| Formula | Symmetry | Case | Method | Remark | Average electron effective mass [m_0] |
|---|---|---|---|---|---|
| Sc2InGa2N5 | C2/m | - | TASK | - | 1.22 |
| ordered Al0.5In0.5S | Pmn21 | - | TASK | - | 0.39 |
| KPH | P1 | - | DFT (PBEsol) | - | 0.48 |
| Pb6S2TeSe3 | C2 | - | DFT (r2SCAN) | doubtful | 0.16 |
| Zn2Cd4S5Se | P1 | - | AM05 | - | 0.13 |
| TlAgMnSnBr6 | R3 | - | DFT (PBEsol) | doubtful | 1.71 |
| Ca2ZnCdAsP | Pm | - | DFT (PBEsol) | - | 0.33 |
| La2GeI2 | R-3m | 2D sheet, 3-layer | rVV10 | - | 0.25 |
| H2P2ZrO6 | P-3 | - | HSE06+D3 | - | 1.02 |
| ScBi2SbSe6 | Cm | - | r2SCAN+D3(BJ) | - | 0.29 |
| KCuS | Pnma | - | HISS | - | 0.59 |
| Ca3SnSe4 | Pm-3m | - | DFT (r2SCAN) | doubtful: the gap is so narrow that the bands may be inverted | 0.07 |